Calculations on the reaction Ir(Cp)* + O* → Ir(cyclo[CCHCHCHCH])* + OH* on Ir(100) with rev-vdW-DF2 yield a stretched C-H bond length in the TS geometry (bond breaking) of 1.38 Å, a H-O bond length in the transition state (forming bond) of 1.29 Å, an abs(ν<sub>imag</sub>) at the TS, rigid slab of 1558 cm⁻¹, a q<sub>ads</sub>(TS), net Bader charge of -0.50 e and a ZPVE correction to the forward barrier height of -0.17 eV.